{"formula": "Co5Si2B", "sg": "I4/mcm", "case": "(112) surface", "xc": "r²SCAN", "surface energy γ [J m⁻²]": 2.15}
{"formula": "CuAl2Se3I", "sg": "Cm, no. 8", "xc": "HSE06", "calculated minimum direct band gap [eV]": 2.42, "mass per unit volume [g cm⁻³]": 4.44, "energy relative to the most stable decomposition products [meV/atom]": 41}
{"formula": "ZnAlON", "sg": "Pmc21", "xc": "full matrix elements in PBEsol, on HSE06's bands", "electron mobility μ_e (full matrix elements) [cm²/(V s)]": 260}
{"formula": "CaYO(BO3)", "sg": "Pnma, no. 62", "xc": "Boltzmann equation in r2SCAN", "off-diagonal share of the lattice thermal conductivity at 300 K from r2SCAN Boltzmann transport [%]": 8.01, "κ_L anisotropy (max/min) at 300 K from the r²SCAN phonon BTE": 1.92, "minimum principal component of κ_ph(300 K) from the BTE at the r²SCAN level [W/(m K)]": 3.86, "r2SCAN BTE mode-averaged phonon linewidth normalized by frequency at 300 K [%]": 1.59, "r2SCAN direction-averaged lattice thermal conductivity κ_L at 300 K [W/(m K)]": 5.17}
{"formula": "La4O4S3 (100) surface", "sg": "Amm2, no. 38", "xc": "r2SCAN+rVV10", "surface energy γ [J m⁻²]": 1.02}
{"formula": "CsSbS2", "sg": "P2_1/c, no. 14", "xc": "r2SCAN+rVV10", "K_0 [GPa]": 21}
{"formula": "BaSn4O9", "sg": "P321", "case": "(02-21) surface", "xc": "r²SCAN", "remark": "may be polar", "surface energy γ [J m⁻²]": 0.95}
{"formula": "ScGaTe3", "sg": "Cmc21", "xc": "phonons at Γ and the response to a field (r2SCAN+rVV10)", "AMSET input static dielectric constant ε_0": 15.0, "polar phonon effective energy ħω_eff [meV]": 27}
{"formula": "Pd2Cu5Ga (113) surface", "sg": "P4/mmm, no. 123", "xc": "r²SCAN", "electron work function [eV]": 4.63}
{"formula": "ZrPtSn", "sg": "F-43m, no. 216", "xc": "optB86b-vdW", "net spin moment [μB per atom]": 0.00}
{"formula": "Sc2GaP", "sg": "Cmcm", "xc": "r2SCAN+rVV10", "remark": "without scattering by electrons; metallic, and in good metals electrons carry most of the heat; the lattice part leaves out scattering by electrons, so may be too high", "lattice thermal conductivity along the a axis at 300 K from the Boltzmann transport equation with r2SCAN [W/(m K)]": 14.48, "κ_L along b at 300 K (r2SCAN, phonon BTE) [W/(m K)]": 5.10, "c-axis phonon thermal conductivity κ_ph at T = 300 K (Boltzmann transport equation, r²SCAN meta-GGA) [W/(m K)]": 16.90, "isotope-pure κ_ph at T = 300 K, averaged over directions (BTE, r2SCAN) [W/(m K)]": 12.26, "LTC in the direction of easiest heat flow at 300 K from the phonon Boltzmann equation at the r2SCAN level [W/(m K)]": 16.90}
{"formula": "K2AgAu (100) surface", "sg": "Cmcm, no. 63", "xc": "r²SCAN", "electron work function [eV]": 1.87}